DFT results

With GGA-PBE, we obtain for PtCdPb (space group P$\bar{4}$2m, tetragonal) (remark: doubtful) an energy relative to the F-43m order of 26.68 meV/atom.
Calculations on CsKAgInCl$_{6}$ (space group P4/nmm, tetragonal) with GGA-PBEsol (remark: doubtful) yield an energy relative to the F-43m order of 33.95 meV/atom.